crystal & symmetry & system & functional & remark & result \\
\hline
InP (110) surface, bare before adsorption, with 2.7 × 10¹⁴ H atoms/cm² adsorbed & - & surface unit cell of 1.47 nm² & r2SCAN+rVV10 & from a provisional projection & ICOHP_avg,before of retained In–P back bonds for surface In that ends up bonded to 1 added H -4.89 eV; final-state average ICOHP of the unbroken back bonds to P of surface In atoms having 1 added H neighbors -4.16 eV \\
gaseous Al(CH2tBu)Cl2 & - & name: dichloro(neopentyl)aluminium & ωB97X-D3(BJ) & - & Hirshfeld charge of the aluminum atom 0.50 e; Hirshfeld charge on the neopentyl ligand -0.07 e; Hirshfeld charge per Cl atom -0.22 e \\
amorphous oxide with a metal composition of In:Ga:Zn = 4:2:3 & - & O atom (bonded to 1 In, 1 Ga and 1 Zn; to 2 In and 1 Ga without the defect; 2.48 Å from the defect) at interstitial H (charge -1; as H on metal; nearest metals In at 1.8 Å, In at 2.0 Å, Ga at 2.8 Å, Zn at 3.3 Å and Zn at 3.4 Å) & r2SCAN & not checked against measurements; a learned potential made the glass; usually not the lowest form at this charge; includes a lasting rearrangement of the glass; without the cell's charged background, about 0.2 eV higher per unit of positive charge; with the core hole its sign may differ & ΔE$_{B}$(O 1s, initial state) with respect to the pristine-film O average -0.17 eV; O 1s BE shift (initial state only, same atom, defective minus pristine) 0.02 eV \\
Ti$_{3}$SiC$_{2}$ & P6$_{3}$/mmc & vacancy-assisted W migration, substitutional on the Si site, paired with V_Si & r2SCAN & not checked against measurements & vacancy–solute binding energy, positive for attraction -0.05 eV \\